First-principles data

Q: What does DFT (r2SCAN) give for Sc2Rh2Zn (space group Immm)?
A: The ⟨ε2^inter⟩ (800–2500 nm) is 30.

Q: What does r2SCAN+rVV10 give for VTeI (space group P2_1/m)?
A: The principal EFG component Vzz at the I site is -11.3 ×10²¹ V/m², the EFG asymmetry parameter η at the I site is 0.95, the absolute value of eQV_zz/h at the iodine nucleus is 188 MHz and the highest zero-field quadrupole resonance frequency of the I nuclei is 50.2 MHz.

Task: estimate the DFT (r2SCAN) result for Y3Fe (space group Cmcm).
Answer: calculated band gap 0.0 eV

Q: What does r2SCAN+rVV10 give for HfSnS4 (space group C2/m)?
A: The elastic constant C46 is -15.3 GPa.

Q: What does DFT (r2SCAN) give for W2Ni3Pt4 (space group C2/m)?
A: The density of states at the Fermi level with spin-orbit coupling is 0.45 per eV per atom and the atomisation energy per atom including spin-orbit effects is 5.74 eV atom⁻¹.

Q: What does DFT (r2SCAN) give for K3Mo4O13F·3H2O (space group P-1)?
A: The hull distance is 3 meV per atom, the E_coh per atom is 4.75 eV atom⁻¹ and the mass per unit volume is 3.31 g/cm^3.

Q: What does DFT (r2SCAN) give for Hf4Ir2In5 (space group P2/m)?
A: The average Hf Bader charge is 1.50 e, the average Ir Bader charge is -1.89 e and the average In Bader charge is -0.44 e.

Task: estimate the hybrid DFT (HSE06) result for CrSnRuO6 (space group P42nm).
Answer: calculated minimum direct band gap 1.24 eV

Q: What does r2SCAN+U give for Mg9V10O24 (space group P-1)?
A: The V 3d electron count per atom (filled states) is 3.1, the vanadium 3d band centre (filled states only, valence band top at zero) is -2.94 eV, the O 2p electron count per atom (filled states) is 5.2 and the oxygen 2p band centre (filled states only, valence band top at zero) is -4.75 eV.

Q: What does DFT (r2SCAN) give for Be2Si2As3P (space group C2)?
A: The elastic constant C11 is 177 GPa, the elastic constant C12 is 53.7 GPa, the elastic constant C13 is 34.9 GPa, the elastic constant C22 is 153 GPa, the elastic constant C23 is 54.2 GPa and the elastic constant C33 is 174 GPa.

Q: What does DFT (r2SCAN) give for RbSnH3 (space group Pnma)?
A: The VB1–VB2 splitting is 0.00 eV.

Task: estimate the r2SCAN+rVV10 result for C10H6F3LiN6 (space group P-1).
Answer: mean atomic volume 12 Å3/atom

Task: estimate the DFT (r2SCAN) result for Ca2InGa (space group Fm-3m).
Answer: C_abs/V of a small sphere in water (400–700 nm) 25 μm²/μm³ and C_abs/V of a small sphere in water (700–1350 nm) 5.6 μm²/μm³

Q: What does DFT (r2SCAN) give for YNiCu4 (space group P-6m2)?
A: The yttrium 4d density of states at the Fermi energy per eV per yttrium atom is 0.88, the nickel 3d density of states at the Fermi energy per eV per nickel atom is 0.45 and the copper 3d density of states at the Fermi energy per eV per copper atom is 0.15.

Q: What does r2SCAN+rVV10 give for BiInSe (space group Pnma)?
A: The average Bi Bader charge is 0.03 e, the average In Bader charge is 0.83 e and the average Se Bader charge is -0.86 e.

Q: What does r2SCAN+rVV10 give for C9H15N3O (space group P-1)?
A: The elastic constant C24 is 7.7 GPa, the elastic constant C25 is -1.5 GPa, the elastic constant C26 is -5.8 GPa, the elastic constant C34 is 1.0 GPa, the elastic constant C35 is -0.6 GPa and the elastic constant C36 is 0.3 GPa.

Q: What does DFT (r2SCAN) give for Ba2CuMoO6 (space group C2/m)?
A: The elastic constant C46 is -5.1 GPa.

Q: What does r2SCAN+rVV10 give for C7H5O2Cl (space group P-1)?
A: The conduction-band effective mass 6° off the ac-plane normal is 2.4 mₑ, the effective electron mass at 16° to the a direction is 3.6 mₑ and the electron mass 18° off the ab-plane normal is 17 mₑ.

Q: What does hybrid DFT (HSE06) give for C10H10Br2O6 (space group Cc)?
A: The calculated minimum direct band gap is 3.71 eV and the calculated band gap with SOC is 3.71 eV.

Q: What does r2SCAN+U give for PuOF (space group P4/nmm)?
A: The F 2p electron count per atom (filled states) is 5.5 and the fluorine 2p band centre (filled states only, valence band top at zero) is -6.59 eV.

Q: What does DFT (r2SCAN) give for SrRhGeSi2 (space group I4mm)?
A: The mean atoms-in-molecules (AIM) basin volume for Sr is 17.3 Å3, the mean atoms-in-molecules (AIM) basin volume for Rh is 22.2 Å3, the mean atoms-in-molecules (AIM) basin volume for Ge is 20.9 Å3 and the mean atoms-in-molecules (AIM) basin volume for Si is 16.6 Å3.

Q: What does DFT (r2SCAN) give for LaRhC2 (space group Amm2)?
A: The R(450 nm) is 40 %, the R(550 nm) is 46 %, the R(633 nm) is 47 % and the R(650 nm) is 47 %.

Q: What does r2SCAN + SOC give for Ni3VSe3S (space group R3m)?
A: The magnetic anisotropy energy density is -0.34 MJ/m³, the MAE is -0.11 meV per magnetic atom and the total spin magnetisation (μ₀M_spin) is 0.22 T.

Task: estimate the r2SCAN+rVV10 result for IrHCl4 (space group C2/c).
Answer: atomisation energy per atom including spin-orbit effects 3.06 eV atom⁻¹

Task: estimate the DFT (r2SCAN) result for Ti3InAl2 (space group P4/mmm).
Answer: first-neighbor distance r(Ti–Al) 2.80 Å and dNN(In–In) 2.88 Å

Task: estimate the DFT (r2SCAN) result for SrNiIrB2 (space group I-4m2).
Answer: ⟨ε2^inter⟩ (800–2500 nm) 20

Task: estimate the DFT (r2SCAN) result for PdCu4 (space group I4/m) (remark: metallic, and in good metals electrons carry most of the heat).
Answer: bulk/shear modulus ratio 3.36, longitudinal sound velocity vL 4.89 km s⁻¹, shear wave velocity 2.26 km s⁻¹, Debye sound velocity vD 2.54 km s⁻¹, Debye temperature 329 K and minimum phonon thermal conductivity 0.99 W/(m·K)

Q: What does DFT (r2SCAN) give for CaLa2Ga2 (space group P4/mbm)?
A: The volume scaling exponent of the magnetic moment is -0.33 and the incompressibility K is 46.0 GPa.

Q: What does hybrid DFT (HSE06) give for C8H16CuN8Pt (space group P-1)?
A: The size of the largest magnetic moment inside any copper atomic sphere is 0.70 Bohr magnetons.

Q: What does r2SCAN+rVV10 give for La4GaAsSe2 (space group P2/m)?
A: The elastic constant C11 is 109 GPa, the elastic constant C12 is 34.6 GPa, the elastic constant C13 is 47.4 GPa, the elastic constant C22 is 109 GPa, the elastic constant C23 is 51.5 GPa and the elastic constant C33 is 99.7 GPa.

Q: What does DFT (r2SCAN) give for KRhO3 (space group R-3)?
A: The mean atomic volume is 14 Å3/atom.

Task: estimate the DFT (r2SCAN) result for Fe4Ni7Pd (space group P-1).
Answer: Fe 3d electron count per atom (filled states) 6.6, occupied Fe 3d band centre relative to EF -3.35 eV, Ni 3d electron count per atom (filled states) 8.8, occupied Ni 3d band centre relative to EF -2.29 eV, Pd 4d electron count per atom (filled states) 9.3 and occupied Pd 4d band centre relative to EF -3.92 eV